Simulation summary

We ran rev-vdW-DF2 on solid In2(CH2SiMe3)4(OSiMe3)2 (CH2SiMe3 has SMILES C[Si](C)(C)[CH2-]) (molecular crystal, space group P-1, 2 formula units per primitive cell) and found that its ⟨In–O⟩ is 2.207 Å, its ⟨In–C⟩ is 2.173 Å, its closest intermolecular H···H contact is 2.15 Å, its min. intermol. C-H dist. is 2.79 Å and its min. intermol. Si-H dist. is 3.36 Å.